{"formula": "Ba3Se2Te", "sg": "P-3m1", "xc": "DFT-r2SCAN", "electron effective mass [electron masses]": 0.41}